DFT results

| crystal | method | remark | electronic dielectric constant εel | εs |
|---|---|---|---|---|
| amorphous Zr21.4Bi14.3O64.3 | r2SCAN+rVV10 | a learned potential made the glass | 5.01 | 27.2 |